{"compound": "Sc4InGaN6", "space_group": "C2/m", "system": "-1.5% biaxial strain in the (001) plane", "method": "PBE", "longest N–X distance (X = first-shell neighbor) [Å]": 2.342, "out-of-plane strain ε_⊥ for the (001) orientation [%]": 1.403}
{"compound": "ordered Ga0.5Al0.5N", "space_group": "Cm, No. 8", "system": "(001) biaxial strain, ε = +2.4%", "method": "PBE", "longest N–X distance (X = first-shell neighbor) [Å]": 2.003, "out-of-plane strain ε_⊥ for the (001) orientation [%]": -1.659}
{"compound": "ordered Ge1.5Si1.5N4", "space_group": "Cc, No. 9", "system": "(001) biaxial strain, ε = -1.2%", "method": "PBE", "longest N–X distance (X = first-shell neighbor) [Å]": 1.876, "out-of-plane strain ε_⊥ for the (001) orientation [%]": 0.732}
{"compound": "YSc3AlN5", "space_group": "Cm", "system": "-1% biaxial strain in the (010) plane", "method": "PBEsol", "remark": "doubtful", "longest N–X distance (X = first-shell neighbor) [Å]": 2.330}
{"compound": "ordered SnGe1.5Si0.5N4", "space_group": "Cm, No. 8", "system": "(001) biaxial strain, ε = +1%", "method": "PBEsol", "longest N–X distance (X = first-shell neighbor) [Å]": 2.140, "out-of-plane strain ε_⊥ for the (001) orientation [%]": -0.410}
{"compound": "HfZrN", "space_group": "Cmmm, No. 65", "system": "(100) biaxial strain, ε = -2.4%", "method": "PBEsol", "longest N–X distance (X = first-shell neighbor) [Å]": 2.232, "out-of-plane strain ε_⊥ for the (100) orientation [%]": 1.411}
{"compound": "Ti2N2O", "space_group": "Cc, No. 9", "system": "(001) biaxial strain, ε = -2.4%", "method": "PBE", "longest N–X distance (X = first-shell neighbor) [Å]": 2.289, "out-of-plane strain ε_⊥ for the (001) orientation [%]": 2.030}
{"compound": "α-LiSiNO", "system": "-3.6% strain applied along the [010] axis", "method": "PBE", "longest N–X distance (X = first-shell neighbor) [Å]": 1.776, "average transverse strain [%]": 0.582}
{"compound": "Mo3FeN4", "space_group": "P2/m", "system": "-3% uniaxial strain along [010]", "method": "PBE", "longest N–X distance (X = first-shell neighbor) [Å]": 2.175, "average transverse strain [%]": 0.821}
{"compound": "GeSiN2O", "space_group": "Cm, No. 8", "system": "+1.5% strain applied along the [100] axis", "method": "PBEsol", "longest N–X distance (X = first-shell neighbor) [Å]": 1.848}
{"compound": "AlB3N4", "space_group": "Pmm2, No. 25", "system": "under an applied pressure of 3 GPa", "method": "PBE+D3(BJ)", "longest N–X distance (X = first-shell neighbor) [Å]": 1.582, "relative volume change [%]": -6.774}
{"compound": "ordered In0.25Ga0.625Al0.125N", "space_group": "Cm, No. 8", "system": "(100) biaxial strain, ε = +3%", "method": "PBEsol", "longest N–X distance (X = first-shell neighbor) [Å]": 2.177, "out-of-plane strain ε_⊥ for the (100) orientation [%]": -1.682}
{"compound": "Sc3InN4", "space_group": "C2/m", "system": "-0.75% uniaxial strain along [001]", "method": "PBE", "longest N–X distance (X = first-shell neighbor) [Å]": 2.351, "average transverse strain [%]": 0.149}
{"compound": "InAl2N3", "space_group": "Cm, No. 8", "system": "(010) biaxial strain, ε = +2.4%", "method": "PBE", "longest N–X distance (X = first-shell neighbor) [Å]": 2.216, "out-of-plane strain ε_⊥ for the (010) orientation [%]": -1.395}
{"compound": "Al5NP4", "space_group": "Imm2, No. 44", "system": "-1.6% strain applied along the [010] axis", "method": "PBE", "longest N–X distance (X = first-shell neighbor) [Å]": 2.118, "average transverse strain [%]": 0.451}
{"compound": "YSc4InN6", "space_group": "Cm, No. 8", "system": "-1.5% strain applied along the [010] axis", "method": "r²SCAN", "longest N–X distance (X = first-shell neighbor) [Å]": 2.438, "average transverse strain [%]": 0.378}